At the an optimally tuned hybrid (PBE-based, with a spin-orbit correction) level, orthorhombic LuCuO2 [Pnma, No. 62] shows a computed Eg^dir − Eg (optimally tuned hybrid) of 0.02 eV.